PET-OMat-S (machine-learned potential) gives CdAlSbSe (R3m) a shear modulus (Hill average) of 20.98 GPa, a Young's modulus (Hill average) of 54.52 GPa, an elastic constant C11 of 76.48 GPa, an elastic constant C12 of 30.76 GPa, an elastic constant C13 of 26.76 GPa and an elastic constant C33 of 86.91 GPa.
WC gives Cu4FeS4 (I-42m) a density of states within about 0.2 eV of the Fermi level of 0.324 states/eV per atom, a spin polarisation near the Fermi level of 94.57 % and a largest spin moment on one atom of 2.959 μB.
DFT (PBEsol) predicts that AsCa2Pd3 (R-3m) has a density of states within about 0.2 eV of the Fermi level of 0.444 states/eV per atom, a shear modulus (Hill average) of 37.61 GPa, a Young's modulus (Hill average) of 100.2 GPa, an elastic constant C11 of 168.1 GPa, an elastic constant C12 of 66.29 GPa and an elastic constant C13 of 65.57 GPa.
DFT (PBEsol) predicts that CuGa2Pt2 (P-3m1) has a bulk modulus of 164 GPa.
DFT (r2SCAN) gives CaCd2La (Fm-3m) a density of states within about 0.2 eV of the Fermi level of 0.644 states/eV per atom, a mean Fermi velocity of 5.040 10⁵ m/s, a shear modulus (Hill average) of 23.93 GPa, a Young's modulus (Hill average) of 60.62 GPa, an elastic constant C11 of 63.52 GPa and an elastic constant C12 of 33.14 GPa.
DFT (r2SCAN) predicts that GeP3Pb2W6 (Cmm2) has a volume of 17 Å³ per atom.
DFT (r2SCAN) predicts that S2Se4SnTiZr (Cm) (remark: doubtful: it includes the strain energy of another functional's geometry) has a formation energy of -1.1 eV per atom.
DFT (PBEsol) gives ordered Cd0.5Hg0.25Zn0.25S (P3m1) an elastic constant C13 of 46.67 GPa, an elastic constant C33 of 110.7 GPa, an elastic constant C44 of 16.76 GPa, a Poisson's ratio (Hill average) of 0.362, a longitudinal speed of sound in a polycrystal of 4.032 km/s and a transverse speed of sound in a polycrystal of 1.874 km/s.
DFT (PBEsol) predicts that HfTi2N2 (Immm) has a volume of 12 Å³ per atom.
PBEsol+DMFT gives CInScTi2 (P4/mmm) a largest lasting moment of a d shell in the paramagnet of 0.203 μB, a largest instantaneous moment of a d shell of 1.605 μB and a mass enhancement of the quasiparticles of 1.212.
DFT (PBEsol) gives MgGeN2 (I-42d) (-1.2% biaxial strain in the (110) plane) a volume of 12 Å³ per atom.
r2SCAN+SOC predicts that Ca2CdSi (Fm-3m) has a density of states within about 0.2 eV of the Fermi level of 0.273 states/eV per atom and a mean Fermi velocity of 4.509 10⁵ m/s.
DFT (PBEsol) predicts that In2Al5P7 (I-4m2) has a transverse speed of sound in a polycrystal of 3.597 km/s and an elastic Debye temperature of 427.6 K.
hybrid DFT (HSE06) gives F6PbRb2Zn (Fm-3m) a calculated band gap of 5.5 eV.
DFT (PBEsol) predicts that AlNb (P4/nmm) has a resistivity from phonons at 300 K (in the basal plane) of 27.61 μΩ cm, a resistivity from phonons at 300 K (along c) of 45.71 μΩ cm, an electron-phonon coupling constant λ of 0.634 and an electrons' mean free path at 300 K of 3.353 nm.
GAM predicts that N2PRb (Fd-3m) has a lowest optical phonon at the zone centre (negative if imaginary) of -45.48 cm⁻¹, a mean electronic relative permittivity of 4.460, a long-wavelength refractive index (mean over directions) of 2.112 and a birefringence (extraordinary less ordinary index) of 0.000.